Task: estimate the PBE+D3(BJ) result for a nanosheet of ordered SnS0.5Se1.5 (space group Cm, No. 8) (2-layer stack).
Answer: theoretical E_g 0.73 eV

Task: estimate the GGA-PBE result for the (100) surface plane of ordered RuGe0.5Si0.5 (space group P21, No. 4) (d_slab = 4.8 Å).
Answer: vacuum work function 4.53 eV

Task: estimate the vdW-DF-cx result for YCI (space group C2/m, No. 12).
Answer: density of electronic states g(E) within roughly 0.2 eV on either side of the Fermi level 0.281 states/eV per atom

Task: estimate the r²SCAN result for a neutral Ge vacancy (V(Ge)) in ordered Ge1.5Si1.5N4 (space group P-6, No. 174) (supercell size: 42 atoms).
Answer: total spin magnetic moment of the cell 4 μB and largest atomic spin magnetic moment 0.674 μB

Task: estimate the GGA-PBE result for Ge substituting for Ga in ScInGaN3 (space group P3m1) (1 in 4).
Answer: energy of substitution 1.29 eV

Task: estimate the LAK result for Ti3VO8 (space group Cmmm, No. 65).
Answer: largest atomic spin magnetic moment 0.946 μB

Q: What does r²SCAN give for the (110) surface of B2 TiRu (space group Pm-3m) (10.9 Å film)?
A: The vacuum work function is 4.57 eV.

Task: estimate the GGA-PBE result for the (010) surface plane of NiCu5 (space group C2/m, No. 12) (d_slab = 15.1 Å).
Answer: vacuum work function 4.53 eV

Q: What does GGA-PBE give for the (11-20) surface plane of InGaNAs (space group P3m1, No. 156) (d_slab = 3.7 Å)?
A: The ionisation energy is 5.13 eV.

Q: What does GGA-PBE give for a neutral S vacancy (V(S)) (site 1 of 2) in ordered SnS1.5Te0.5 (space group Ima2, No. 46) (supercell size: 24 atoms)?
A: The mean outward relaxation of the nearest neighbours around the defect is 0.154 angstrom and the greatest distance moved by any host atom is 0.554 angstrom.

Task: estimate the GGA-PBEsol result for the (100) surface plane of ordered ReSi0.5Ge0.5 (space group P21, No. 4) (d_slab = 9.6 Å).
Answer: vacuum work function 4.54 eV

Q: What does GGA-PBE give for a slab model of the (0001) surface of AuAg3 (~7 Å thick) (remark: doubtful)?
A: The density of electronic states g(E) within roughly 0.2 eV on either side of the Fermi level is 0.482 states/eV per atom.